First-principles data

Crystal; Method; Remark; Result
iridium(111)/SnO2-terminated cubic perovskite-type barium stannate (001); r2SCAN+rVV10 with HSE06 band edges; -; Ec − EF at the interface 0.253 eV
tetragonal zirconium silicon sulfide (001)/trigonal Ge2As2Te5(0001) Schottky contact; r2SCAN+rVV10 with HSE06 band edges; this method failed a lab check: a barrier's change between two metals on one substrate; "Ec − EF at the interface 0.320 eV; EF − Ev at the interface 0.132 eV"
Sc3Si5 on CdZnTe2(110); r2SCAN with HSE06 band edges; "this method failed a lab check: a barrier's change between two contacts on one III–V crystal; this method failed a lab check: a barrier's change between two nitrides or other such compounds on Si or Ge"; "Ec − EF at the interface 0.413 eV; EF − Ev at the interface 1.06 eV"
cubic ScPt(111)/rhombohedral cesium oxide (0001) Schottky contact; r2SCAN+rVV10 with HSE06 band edges; this method failed a lab check: a barrier's change between two metals on one substrate; "Ec − EF at the interface 1.66 eV; EF − Ev at the interface 0.607 eV"